gas-phase reaction Ru(cyclo[CHCHCHCHN])(EtCp) + SiF(OSiH3)3 → Ru(cyclo[CHCHCHCHN])F + Si(OSiH3)3(cyclo[C(CH2CH3)CHCHCHCH]), second reactant: a molecular model of a fluoride; surface modeled: silica by ωB97X-D3(BJ) -> reacting Ru-C bond length in reactant 1 2.16 Å, Mayer bond order of the first reactant's reacting ruthenium–carbon bond 2.51, Hirshfeld atomic charge on ruthenium in reactant 1 0.31 e, bond distance d(Si–F) (reactant 2, reacting bond) 1.58 Å, MBO(Si–F) for the reacting bond in the second reactant 1.22, q_Hirshfeld(Si) at the reaction site in reactant 2 0.63 e
gas-phase reaction Ru(cyclo[CHCHCHCHN])(EtCp) + Si(OH)3(Si(OH)3) → Ru(cyclo[CHCHCHCHN])(Si(OH)3) + Si(OH)3(cyclo[C(CH2CH3)CHCHCHCH]), second reactant: a molecular model of an oxygen vacancy, which is an Si-Si bond; surface modeled: silica by ωB97X-D3(BJ) -> reacting Ru-C bond length in reactant 1 2.16 Å, Mayer bond order of the first reactant's reacting ruthenium–carbon bond 2.51, Hirshfeld atomic charge on ruthenium in reactant 1 0.31 e, second-reactant Si-Si bond length for the bond that reacts 2.32 Å, Mayer bond order of the reacting Si–Si bond in the second reactant 0.88, q_Hirshfeld(Si) at the reaction site in reactant 2 0.42 e
product complex of the gas-phase reaction Ru(C2H5)Cp(CO)2 + Si(OH)3(Si(OH)3) → Ru(Si(OH)3)Cp(CO)2 + Si(OH)3(CH2CH3), singlet; second reactant: a molecular model of an oxygen vacancy, which is an Si-Si bond; surface modeled: silica by ωB97X-D3(BJ) -> Ru-C internuclear distance for the bond broken in going from reactants to products 6.72 Å, Mayer bond order of the Ru–C bond broken in the reaction 0.00, length of the silicon–silicon bond that breaks during the reaction 4.10 Å, Mayer BO for the Si-Si bond that undergoes cleavage 0.00, Ru–Si distance (bond formed in the reaction) 2.33 Å, Mayer bond index of the Ru-Si bond that the reaction creates 0.88